We ran HSE06 on a defect pair of Li replacing Ga and an interstitial H atom in β-Ga2O3 (charge +1, spin 1, on the Ga site with 4 O at a mean 1.84 Å, about Cs symmetry, nucleus: O with 3 Ga at 1.85 to 2.01 Å, 2.44 Å from the atom with the most spin, mean of 2 alike) and found that its net p-electron spin within the atom's projector augmented-wave sphere is 0.142 electrons. When the reaction 5 Al(CH3CH(CH2)CH3)3(g) + NiCp2(g) → NiAl3(s) + 2 Al(CH3CH(CH2)CH3)2Cp(g) + 11 CH3C(CH2)CH3(g) + 11/2 H2(g) is calculated with ωB97M(2) with measured sublimation enthalpies and rev-vdW-DF2's formation energy of the solid (remark: the same calculation in ωB97M-V missed its lab check), the ΔH(298 K) of reaction is 5.34 eV.